First-principles data

rev-vdW-DF2 gives the band of the rock of CH3 bonded to Al (mixed with the motion of the slab's own bonds; 3 modes per cell) at the reacting site after the step O-SiMe3* + AlMe3 → O-AlMe2* + SiMe4 (earlier: SiMe3(NMe2) binds at O-H and loses NMe2 as HNMe2) on low-cristobalite SiO2(101) (single-silanol coverage: 4.9 nm⁻²) (computational cell 1.6 nm² in area) (remark: such values missed their lab check in r2SCAN+rVV10; the product may have lower forms; less sure, as it couples to atoms that were held) an intensity-weighted band centre (harmonic) of 604 cm⁻¹.
r2SCAN on HSE06 geometries gives a C_{O}-Sr_{Hf} pair in monoclinic hafnium oxide (charge -1, spin 1/2, on the O site with 3 Hf at a mean 2.08 Å, about C1 symmetry, nucleus: O with 3 Hf at 2.06 to 2.09 Å, 2.75 Å from the atom with the most spin) a CQ(¹⁷O) of 0.83 MHz and an integrated spin magnetization in the atom's Voronoi volume of 0.032 electrons.